DFT results

PbZn5Te6 [P3m1, No. 156] by PBEsol+D3(BJ) (remark: doubtful: it includes the strain energy of another functional's geometry) => formation energy -0.22 eV atom⁻¹
MgCd2Hg2S5 [R3m, No. 160] by DFT-r2SCAN => formation energy -0.72 eV atom⁻¹
Sr4Al5Ga [Amm2] by rMS-RPBEl (remark: doubtful: it includes the strain energy of another functional's geometry) => formation energy -0.23 eV atom⁻¹
Sc2SnO [P63/mmc, No. 194] by OFR2 => formation energy -1.78 eV atom⁻¹
KCuZnO2 [C2/m, No. 12] by DFT-PBEsol => formation energy -1.01 eV atom⁻¹
YCd2 [Cmcm, No. 63] by DFT-PBEsol => formation energy -0.31 eV atom⁻¹
NbMn2Te6 [C2/m] by DFT-HSE06 (remark: doubtful: it includes the strain energy of another functional's geometry) => formation energy -0.31 eV atom⁻¹
Hf2Fe2Ir2AlGa [P-4m2] by DFT-r2SCAN => formation energy -0.67 eV atom⁻¹